crystal; case; functional; remark; result
monoclinic HfO₂; oxygen divacancy (V_{O}–V_{O}), charge state 0, at the O site coordinated by 4 Hf at 2.14–2.25 Å; DFT-r2SCAN; the vacancy's electrons may be shared out unevenly; "Bader charge of O (mean over 2 atoms 3.6 Å from the defect's centre) -1.30 e; Bader charge of O (mean over 2 atoms 3.8 Å from the defect's centre) -1.37 e"
p(2×2)-O/Ir(111) (0.25 ML, fcc hollow); "surface O atom (bonded to Ir, and to C of the adsorbate; 0.8 Å above the adsorbate-free surface's top heavy atom) beside intact adsorbed benzene, areal coverage of 0.98 per square nanometer"; r²SCAN on r²SCAN+rVV10 geometries; a bond of the surface opens; "Bader charge of O (ground state) -0.99 e; Bader charge of O (with the core hole, counting its charge) -0.67 e"
α-cristobalite SiO₂(101) slab with single (Q3) silanols at a coverage of 4.9 nm⁻²; "surface O atom (bonded to Si, and to Al of the adsorbate; 0.4 Å below the adsorbate-free surface's top heavy atom) beside the adsorbed product of the step Al-O-H* + HfCl4 → Al-O-HfCl3* + HCl (earlier: AlMe3 monomer binds at O-H and loses Me as CH4, then H2O replaces the grafted group's Me with OH, releasing CH4 (twice)), areal coverage of 0.61 per square nanometer"; r²SCAN on r²SCAN+rVV10 geometries; the product may have lower forms; "Bader charge of O (ground state) -1.62 e; Bader charge of O (with the core hole, counting its charge) -0.88 e"
Si(100)-(2×1), with one H on each dimer atom; "O atom (in C11H21O2; bonded to C, and to Si of the surface; accepting an H bond from O) of reacted 2,2,6,6-tetramethyl-3,5-heptanedione (enol) (turned into C11H21O2 (with H from the slab, on Si)), coverage 0.42 per nm²"; r²SCAN on r²SCAN+rVV10 geometries; other products may be lower; "Bader charge of O (ground state) -1.39 e; Bader charge of O (with the core hole, counting its charge) -0.83 e; adsorbate's gain of Bader electrons with the core hole (which overstates the charge transfer) 0.21"